With r2SCAN, we obtain for H trapped at a vacancy of Mo in MoSi2 (I4/mmm) (remark: not checked against measurements) a log₁₀ cv for 50% H trapping at 100 °C (cv in vacancies per host atom) of -9.8, a log₁₀ cv for 50% H trapping at 400 °C (cv in vacancies per host atom) of -5.7 and a log₁₀ cv for 50% H trapping at 800 °C (cv in vacancies per host atom) of -3.8.
Calculations on H bound to the Si vacancy in NiSi2 (nickel disilicide) (Fm-3m) with r2SCAN+rVV10 on rescaled r2SCAN geometries (remark: not checked against measurements) yield a log₁₀ cv for 50% H trapping at 100 °C (cv in vacancies per host atom) of -17.0, a log₁₀ cv for 50% H trapping at 400 °C (cv in vacancies per host atom) of -9.9 and a log₁₀ cv for 50% H trapping at 800 °C (cv in vacancies per host atom) of -6.4.
With PBEsol on rescaled r2SCAN geometries, we obtain for H bound to the B vacancy in HfB2 (hafnium diboride) (P6/mmm) (remark: not checked against measurements) a log₁₀ cv for 50% H trapping at 100 °C (cv in vacancies per host atom) of -27.5, a log₁₀ cv for 50% H trapping at 400 °C (cv in vacancies per host atom) of -15.7 and a log₁₀ cv for 50% H trapping at 800 °C (cv in vacancies per host atom) of -10.2.